Calculated properties

Within PBEsol+DMFT, gadolinium nickelate [R-3c, #167] is found to have a maximum dynamically screened moment of a d shell in the paramagnetic state of 0.570 μB, a largest instantaneous d-shell magnetic moment of 1.348 μB and a m*/m_band of 2.611.

Within r²SCAN, TiNiCuAl [P63mc] is found to have a basal-plane ρ_e-ph at room temperature of 50.66 μΩ cm, a phonon-limited resistivity along the c axis at room temperature of 107.6 μΩ cm, an electron-phonon coupling strength λ of 0.430 and an electron MFP at room temperature of 4.465 nm.

SrAgIn [Imm2, #44] was studied in HSE, where its bulk elastic modulus equals 40 GPa.

Zr2TiNb6 [Fmmm, #69] was studied in PET-MAD-S 1.6 (machine-learned potential), where its volume per atom equals 19.3 Å^3/atom.

Within r²SCAN, BiTlF6 [R-3, #148] (under biaxial strain of +1.2% in the (10-10) plane) is found to have a static ε_r of 10.8.

Within HSE, TaW3N4 [Cmm2, #35] (remark: doubtful: it includes the strain energy of another functional's geometry) is found to have a ΔH_f of -0.34 eV/atom.

SrMg2Si2 [I4/mmm] was studied in SCAN+rVV10, where its ΔH_f equals -0.38 eV/atom.

Within GGA-PBEsol, TiHfO4 [I41/a, #88] is found to have a frequency of the lowest Γ-point optical mode (negative values denote imaginary frequencies) of 127.2 cm-1.

Within r²SCAN, ZnHfO3 [R3c, #161] (under uniaxial strain of -0.75% in the [1-100] direction) is found to have a calculated energy gap of 4.24 eV.

SrAgO2 [C2/m] (+2.4% uniaxial strain along [001], other dimensions held) was studied in GGA-PBEsol, where its elastic strain energy equals 3.251 meV/atom and its σ (uniaxial, tension positive) equals 2.820 GPa.

Within GGA-PBEsol, InAl4SbAs4 [Imm2, #44] is found to have a bulk elastic modulus of 64 GPa.

B6AlP5As2 [R3m, #160] was studied in PET-OMat-S (machine-learned potential), where its bulk elastic modulus equals 126 GPa.